Calculated properties

Task: estimate the DFT-r2SCAN result for Ca5Cu intermetallic (space group Pmma).
Answer: Ca–Cu nearest-neighbor distance 3.05 Å and NN Ca–Ca separation 3.49 Å